Simulation summary

[r2SCAN ΔSCF on HSE06 geometries] Al₀.₂₅Ga₀.₇₅N/Si₃N₄ heterostructure formed on the polar surfaces of Al₀.₂₅Ga₀.₇₅N, N atom (bonded to 1 H at 1.02 Å, 1 Si at 1.71 Å and 1 Ga at 1.89 Å; 3.9 Å from the defect's centre; 1.2 Å into the amorphous Si3N4 from the interface at the metal face (0001) of Al0.25Ga0.75N) at interstitial H (charge -1; 0.9 Å into the amorphous Si3N4 from the interface at the metal face (0001) of Al0.25Ga0.75N) in a stack (remark: atoms' shifts narrowly missed their lab check; one small model of the interface; a bond of the stack has broken): N 1s core-level shift relative to the same atom in the defect-free structure = -2.88 eV
[DD-PBE0 on HSE06 geometries] wurtzite gallium nitride, complex of fluorine on the nitrogen site and phosphorus on the nitrogen site, charge +1, spin 1/2, about C1 symmetry, nucleus: N with 4 Ga at 1.92 to 1.96 Å, 3.43 Å from the atom with the most spin, mean of 2 alike (remark: this charge is never the stable one): ¹⁴N isotropic hyperfine coupling constant = 18.7 MHz, ¹⁴N dipolar HFCC A_dip (A∥ = A_iso + 2A_dip) = 2.84 MHz, local spin population from Voronoi analysis = 0.061 electrons
[r2SCAN ΔSCF on r2SCAN+rVV10 geometries] adsorbate-free wurtzite-type ZnO(101̄0), F atom (in F5Mo; bonded to Mo; F-Mo 1.85 Å; one of 2 alike) of reacted MoF6 (split into F5MoO (with O from the slab, on Zn) and F (on Zn)), coverage 0.75 per nm² (remark: not checked against measurements; other products may be lower): initial-state contribution to the fluorine 1s chemical shift from fluorine bonded to molybdenum in MoF₆ vapour = -1.62 eV
[r2SCAN+rVV10] bare tetragonal W2N(001), of the β-Mo2N type, etch step *NH + HF(g) → F (on 1 W) + *NH-H (HF splitting its H-F bond; once the site has reacted with 1 HF), 1.46 nm² cell (remark: the surface is metastable, as it has a lower form): length of the N–H bond formed in the reaction, in the product geometry = 1.02 Å
[transition-state theory with Eckart tunneling on ωB97M-V//ωB97X-D3(BJ)] protolytic elimination of HI from TaI₅ + H₂O₂ to form Ta(OOH)I₄ in the gas phase (remark: this method missed its lab check on rates): log10 k at 100 °C (high-pressure limit, k in cm³ molecule⁻¹ s⁻¹) = -17.6, log10 k at 200 °C (high-pressure limit, k in cm³ molecule⁻¹ s⁻¹) = -17.0, log10 k at 300 °C (high-pressure limit, k in cm³ molecule⁻¹ s⁻¹) = -16.6, log10 k at 400 °C (high-pressure limit, k in cm³ molecule⁻¹ s⁻¹) = -16.2
[RPBE] SiO2 on Si0.5Ge0.5(001) strained to Si, Si dangling bond (backed by two Si and one Ge, a centre of the Pb family) near the interface, 0.9 Å into the Si0.5Ge0.5 from interface 1, total charge 0, reaction: Si• + HF → Si-F + H (remark: one path at one site in one model; the released atom ends up bonded, not free; an end point may not be fully relaxed; not checked against measurements): initial-state energy on the reaction path, measured from the bare neutral dangling bond and isolated HF = 0.19 eV
[r²SCAN] AlTa₂C [P6₃/mmc], antimony on the aluminum site (remark: not checked against measurements): Sb impurity formation energy, referenced to bulk Sb and bulk Al = 1.10 eV
[harmonic transition-state theory on rev-vdW-DF2] reaction TiF4* + Al* → TiF3* + AlF* on Al-terminated γ-TiAl(110) precovered with 17.5 Al per nm², 1.37 nm² cell (remark: this method missed its lab check on clean surfaces' barriers; the barrier may be too low, as DFT didn't follow the whole path; may be too fast, as any rise to the separated fragments isn't counted): log10 of the site-normalized forward rate constant in s⁻¹ at unit coverages, 200 °C = 4.8, log10 of the site-normalized forward rate constant in s⁻¹ at unit coverages, 300 °C = 6.4, log10 of the site-normalized forward rate constant in s⁻¹ at unit coverages, 400 °C = 7.5
[harmonic transition-state theory on optB88-vdW//rev-vdW-DF2] the reaction Ru(CH2CHCHCH2)(PhEt)* → Ru(CH2CHCHCH2)* + PhEt* on Ru(10-15) precovered with 1.2 PhEt per nm², 1.69 nm² cell, PhEt: ethylbenzene (remark: the same calculation in rev-vdW-DF2 missed its lab check on clean surfaces' barriers; the barrier may be too high, as the path starts above the reactants' lowest state; the saddle has no imaginary mode on a rigid slab; may be too fast, as any rise to the separated fragments isn't counted): log10 of the reactive sticking probability at 300 °C, assuming no blocking by the layer = 0.0
[PBE0-D3(BJ) on r2SCAN+rVV10 geometries] organosilicate glass (SiCOH) with CH3/Si = 1/3 (Si₃₀C₁₀O₅₅H₃₀ model), reaction Si-O + HBr → Si-Br + H-O of one molecule with one Si-O bond, at one 1.63 Å bond picked as typical, with the attacked Si bonded to 3 O and 1 C, and the leaving O to 2 Si at an angle of 144° to the bond (remark: not checked against measurements; the glass is a bond-switching model): pre-reaction complex (PRC) formation energy from the free gas molecule and the empty glass host = 0.02 eV
[r²SCAN] WSi2 [I4/mmm], Cd on W's site: net Bader charge of cadmium = 0.25 e, Cd site moment, m(Cd) = 0 Bohr magnetons, V_rel = 9.3 Å3, nearest Cd–Si separation = 2.71 Å, nearest Cd–W separation = 3.21 Å
[DD-PBE0 on HSE06 geometries] ordered Hf₀.₅Zr₀.₅O₂ [Pc], complex of yttrium on the hafnium site and hydrogen at an interstitial site, polar orthorhombic phase, Hf and Zr in alternate (001) planes, charge +1, spin 1/2, about C1 symmetry, nucleus: Zr with 7 O at 2.09 to 2.27 Å, 2.11 Å from the atom with the most spin: CQ(⁹¹Zr) = -19.8 MHz, local spin population from Voronoi analysis = -0.009 electrons